Calculations on C5H5Cs (space group #62) with r²SCAN+rVV10 yield a shear modulus G of 4.1 GPa, a tensile modulus of 11.1 GPa, a Poisson's ratio of 0.36, a theoretical density of 2.45 g/cm^3, a bulk modulus B of 12.6 GPa and a universal elastic anisotropy index of 5.4.